DFT results

According to PBE+D3(BJ), the neutral H interstitial in CuPt-ordered Ga2AsSb in R3m, No. 160 (28-site supercell, all Δμ = 0 relative to the elemental phases) (remark: doubtful: it includes the strain energy of another functional's geometry) has a formation enthalpy of 1.15 eV.
According to SevenNet-0+D3(BJ) (machine-learned potential), neutral Cd on the Ca site in CdCaSi2O6 in C2/c, No. 15 (40-site supercell, all Δμ = 0 relative to the elemental phases) has a formation enthalpy of 4.64 eV.
According to PBE, a neutral Cl vacancy (next to 5 Ag and 1 Na) in Ag3NaCl2Br2 in P4mm, No. 99 (32-site supercell, all Δμ = 0 relative to the elemental phases) has a formation enthalpy of 2.03 eV.
According to PBE, a neutral In interstitial in InGaZnO4 in R3m (under +0.8% of biaxial strain in the (0001) plane (on the ordered crystal's own axes), 28-atom cell, from the pure elements) has a formation enthalpy of 4.98 eV.
At the LDA level, a neutral Ga vacancy in GaTlGe2Te2 in R3m, No. 160 (24-site supercell, all Δμ = 0 relative to the elemental phases) shows a formation enthalpy of 1.93 eV.
At the PBE+D3(BJ) level, a neutral Si vacancy in SiO2 (silicon dioxide) in Fddd, No. 70 (36-atom host supercell, Si-rich regime) (remark: doubtful: it includes the strain energy of another functional's geometry) shows a formation enthalpy of 15.96 eV.
At the PET-OMat-S (machine-learned potential) level, a neutral N vacancy in ScN (scandium mononitride) in I4/mmm, No. 139 (+1.6% biaxial (001) strain, 32-atom supercell, N-rich conditions) shows a formation enthalpy of 3.44 eV.
According to rev-vdW-DF2, a neutral Te-on-Pb antisite (next to 2 Se and 4 Te) in Sn2Pb3Se4Te in I4mm (30-atom cell, from the pure elements) (remark: doubtful: it includes the strain energy of another functional's geometry) has a formation enthalpy of 1.57 eV.
According to PBE, neutral P on the Br site (2-fold site) in Sc2PBr3 in P4/mmm, No. 123 (24-site supercell, all Δμ = 0 relative to the elemental phases) has a formation enthalpy of 2.90 eV.
According to PBE, a neutral Li self-interstitial in bcc lithium metal (54-site supercell, all Δμ = 0 relative to the elemental phases) (remark: doubtful: it includes the strain energy of another functional's geometry) has a formation enthalpy of 0.52 eV.
According to PBE, neutral Ga on the In site (site 2 of 2) in In2AlGaS6 (indium aluminum gallium sulfide) in R3, No. 146 (30-site supercell, all Δμ = 0 relative to the elemental phases) has a formation enthalpy of 0.08 eV.
According to r2SCAN+rVV10, a neutral Ir vacancy in SrIrO3 (strontium iridium oxide) in Cmcm, No. 63 (30-site supercell, all Δμ = 0 relative to the elemental phases) (remark: doubtful: it includes the strain energy of another functional's geometry) has a formation enthalpy of 3.28 eV.
At the LDA level, a neutral V vacancy in VTaSe4 in P-6m2 (24-atom cell, from the pure elements) (remark: doubtful: it includes the strain energy of another functional's geometry) shows a formation enthalpy of 3.70 eV.
According to RPBE, a neutral Si vacancy in Ge4Si in Imma, No. 74 (30-atom host supercell, Si-rich regime) (remark: doubtful: it includes the strain energy of another functional's geometry) has a formation enthalpy of 2.20 eV.
According to PBEsol, a neutral S vacancy in RbInS2 in I4/mcm (32-atom cell, from the pure elements) has a formation enthalpy of 2.45 eV.
At the PBE+D4 level, a neutral Ga-on-Se antisite (site 2 of 2) in InGa3Te2Se2 in P3m1 (32-atom cell, from the pure elements) (remark: doubtful: it includes the strain energy of another functional's geometry) shows a formation enthalpy of 2.20 eV.
At the PBEsol level, a neutral O vacancy in NiO (nickel(II) oxide) in R-3m, No. 166 (28-atom host supercell, O-rich regime) shows a formation enthalpy of 2.45 eV.
At the PBE level, a neutral Zn vacancy in MgZnO2 (magnesium zinc oxide) in R3m, No. 160 (28-site supercell, all Δμ = 0 relative to the elemental phases) shows a formation enthalpy of 5.62 eV.
At the MACE-MPA-0 (machine-learned potential) level, a neutral B vacancy in NdB6 (neodymium hexaboride) in Pm-3m, No. 221 (28-atom host supercell, B-rich regime) shows a formation enthalpy of 2.49 eV.
At the optB88-vdW level, neutral S on the Se site (site 3 of 3) in Zn2Cd2SSe3 in Pm, No. 6 (32-site supercell, all Δμ = 0 relative to the elemental phases) (remark: doubtful: it includes the strain energy of another functional's geometry) shows a formation enthalpy of -0.45 eV.
According to PBE, a neutral N self-interstitial in β-silicon nitride (28-atom host supercell, Si-rich regime) (remark: doubtful: it includes the strain energy of another functional's geometry) has a formation enthalpy of 7.28 eV.
According to MACE-MPA-0 (machine-learned potential), a neutral Ni vacancy in CoNiSi4 (cobalt nickel silicide) in R-3m, No. 166 (24-site supercell, all Δμ = 0 relative to the elemental phases) has a formation enthalpy of 2.66 eV.
According to vdW-DF-C09, a neutral Al vacancy (site 2 of 2) in ScInAl2N4 (scandium indium aluminum nitride) in P3m1, No. 156 (32-site supercell, all Δμ = 0 relative to the elemental phases) (remark: doubtful: it includes the strain energy of another functional's geometry) has a formation enthalpy of 9.05 eV.
At the r2SCAN level, the neutral B interstitial in InZr2C MAX phase in P6_3/mmc, No. 194 (32-site supercell, all Δμ = 0 relative to the elemental phases) shows a formation enthalpy of 1.68 eV.
According to SCAN, a neutral S vacancy (site 4 of 5) in CdMg4S5 in Cm (30-atom cell, from the pure elements) (remark: doubtful: it includes the strain energy of another functional's geometry) has a formation enthalpy of 4.06 eV.
According to PET-MAD-S 1.6+D3(BJ) (machine-learned potential), a neutral Cl vacancy in Ag4Br3Cl in Pm-3m (32-atom cell, from the pure elements) has a formation enthalpy of 3.04 eV.
According to r2SCAN, the neutral O interstitial in CdZn2S3 (cadmium zinc sulfide) in I-4m2, No. 119 (30-site supercell, all Δμ = 0 relative to the elemental phases) has a formation enthalpy of 0.10 eV.
According to LDA, neutral Si on the Ge site (site 1 of 2) in Si2CGe in R3m, No. 160 (32-site supercell, all Δμ = 0 relative to the elemental phases) has a formation enthalpy of -0.34 eV.
According to r2SCAN, a neutral Ag vacancy in cuprite-type silver(I) oxide (24-atom host supercell, Ag-rich regime) (remark: doubtful: it includes the strain energy of another functional's geometry) has a formation enthalpy of 0.75 eV.
At the PET-MAD-S 1.6 (machine-learned potential) level, a neutral W vacancy (next to 5 S and 1 Se) in W3NbS5Se3 in Cm, No. 8 (24-site supercell, all Δμ = 0 relative to the elemental phases) (remark: doubtful: it includes the strain energy of another functional's geometry) shows a formation enthalpy of 5.30 eV.
At the PW91 level, a neutral C vacancy (site 5 of 6) in SnSi5C6 in Cm, No. 8 (24-site supercell, all Δμ = 0 relative to the elemental phases) (remark: doubtful: it includes the strain energy of another functional's geometry) shows a formation enthalpy of 4.17 eV.
At the rev-vdW-DF2 level, a neutral S vacancy (site 3 of 3) in a sheet of Sn3SiS8 (24-atom cell, from the pure elements) (remark: doubtful: it includes the strain energy of another functional's geometry) shows a formation enthalpy of 1.52 eV.